Simulation summary

With LDA, we obtain for TiOsIrIn (space group F-43m, no. 216) a density of states within about 0.2 eV of the Fermi energy of 0.271 states/eV per atom and a mean Fermi speed of 1.853 10⁵ m/s.
Calculations on YPdSi2 (space group R-3m, no. 166) with HSE06 yield a density of states within about 0.2 eV of the Fermi energy of 0.277 states/eV per atom and a mean Fermi speed of 7.342 10⁵ m/s.